amorphous In-Ga-Zn oxide (In:Ga:Zn = 2:1:2), O atom (neighbours In at 2.08 Å (which has 5 O), In at 2.09 Å (5 O), In at 2.18 Å (6 O); 2.96 Å from the defect) at an O vacancy (charge +1; the missing O was bonded to 3 In and 1 Ga; nearest metals Ga at 1.8 Å, In at 2.4 Å, In at 2.4 Å, In at 2.5 Å and Ga at 3.6 Å)
functional: DFT (r2SCAN)
remark: a learned potential made the glass; this form is never the stable one in HSE06
s-projected atomic spin population (PAW sphere): 0.005 electrons
p-projected spin density integrated over the atomic PAW sphere: 0.041 electrons

the gas-phase ion-pair formation e⁻ + Al(EtCp)Me → Al(EtCp)⁺ + CH3⁻ + e⁻
functional: r²SCAN-D4//ωB97X-D3(BJ)
remark: not checked against measurements
thermodynamic energy threshold E_thr at 0 K: 8.43 eV

antiparallel bilayer of H-WTe2 on H-MoTe2 in AbA AcA stacking, sites lettered from the bottom, anions in capitals, strained to a common lattice
functional: DFT (LDA)
remark: not checked against measurements
total energy referenced to the AbA BaB-stacked structure: 105.49 meV per unit cell
van der Waals gap (distance between facing atomic planes): 4.150 Å
electrostatic potential step Δφ across the slab (vacuum above minus below): 19.0 mV

gas-phase dissociative electron attachment e⁻ + ZnEt(iBu) → ZnEt + iBu⁻
functional: ωB97M-V//ωB97X-D3(BJ)
remark: not checked against measurements
thermodynamic energy threshold E_thr at 0 K: 2.88 eV

breakup of the free negative ion RuS₂⁻ into RuS and S⁻ fragments
functional: ωB97M-V//ωB97X-D3(BJ)
remark: not checked against measurements; unsure, as CCSD(T) disagrees; a ground state's spin is unsure
dissociation energy D_0: 3.97 eV

breakup of a free Ti(NH₂) molecule into atomic titanium and NH₂⁻ on electron capture
functional: B2GP-PLYP-D3(BJ)//ωB97X-D3(BJ)
remark: not checked against measurements; a ground state's spin is unsure
thermodynamic energy threshold E_thr at 0 K: 2.58 eV

gaseous Y(vinyl)Cl2, name: dichloro(vinyl)yttrium
functional: r²SCAN-D4//ωB97X-D3(BJ)
remark: not checked against measurements
first vertical ionization energy: 9.51 eV
adiabatic IE with rearrangement upon ionization: 8.48 eV
vertical electron affinity EA_v: 0.92 eV
adiabatic EA: 1.16 eV
anion vertical detachment energy: 1.35 eV

Si–O scission by HF₂⁻(aq) in SiF₃-OPO(OH)₂ (PSG cluster model), 3 further explicit waters, etchant at 1 mol/L, an alternative to the lowest path found, associative path
functional: ωB97M-V/C-PCM//B3LYP-D4
remark: this method missed its lab check
ΔG‡ at 25 °C (maximum rise in G from the reactants or any prior minimum): 34.7 kJ/mol